Computed values

r2SCAN meta-GGA run on monoclinic titanium dioxide (#12) finished: E_form = -3.28 eV/atom [experiment: TiO2 (phase not stated): formation enthalpy -944.7 kJ/mol (298 K)]
r2SCAN meta-GGA run on orthorhombic barium metaniobate (#20) finished: E_form = -3.11 eV/atom